* hexagonal La2O3, Y(La), charge -1, spin 1/2, about Cs symmetry, nucleus: La with 7 O at 2.31 to 2.76 Å, 3.95 Å from the atom with the most spin, mean of 2 alike: hybrid DFT (HSE06) (remark: the defect's images may have set the spin's place) net spin on the atom (in its Voronoi cell) 0.006 electrons, net d spin on the atom (in its PAW sphere) 0.003 electrons, net f spin on the atom (in its PAW sphere) 0.002 electrons
* Cl elimination from adsorbed SiH3Cl to adsorbed SiH3 on Si-terminated IrSi(011) (lattice axes b < a < c) carrying 7.6 preadsorbed Si/nm², supercell area of 1.57 nm²: RPBE//rev-vdW-DF2 (remark: the surface itself rearranges) reverse activation barrier from the separately adsorbed products 1.64 eV
* amorphous HfO2 on amorphous In2O3, O atom (bonded to 1 H at 0.97 Å and 2 In at 2.08 to 2.19 Å; bonded to the added H; 3.2 Å into the amorphous In2O3 from the interface) at an In vacancy with added 3 H (charge +2; 3.5 Å into the amorphous In2O3 from the interface) in a stack: r²SCAN ΔSCF on HSE06 geometries (remark: atoms' shifts narrowly missed their lab check; one small model of the interface; includes a wider rearrangement of the stack) core-level O 1s binding-energy shift (relative to the mean line inside the amorphous In2O3 without the defect) 1.26 eV
* WSi2 [I4/mmm], Hf(W), chemical potentials bounded by the elemental phases or spontaneous vacancy formation, competing compounds not considered: DFT (r2SCAN) (remark: not checked against measurements; may not be converged with the cell's size) solution energy (W-rich, Hf from bulk Hf) 0.52 eV, solution energy (Si-rich, Hf from bulk Hf) -0.42 eV